According to DFT-HSE06, a vacant N site near the interface of Si₃N₄ on both polar faces of Al₀.₂₅Ga₀.₇₅N (5.0 Å into the amorphous Si3N4 from interface 1, the metal face, (0001), of Al0.25Ga0.75N against Si3N4, at a site bonded to 3 Si, Fermi level at the VBM of Al0.25Ga0.75N, against N2 molecules) (remark: one site in one model; includes a wider rearrangement of the stack; the carrier is trapped on other atoms nearby; not checked against measurements) has a formation energy (q = +2) of -3.98 eV. According to DFT-HSE06, interstitial O in amorphous In-Ga oxide (In:Ga = 1:5) (mean over 3 sites with 1 In + 2 Ga around the defect's anion, Fermi level at the conduction band minimum, against ½O2) (remark: a learned potential made the glass; not checked against measurements, and a related check on crystals missed) has a defect formation energy, q = -2 of -1.69 eV.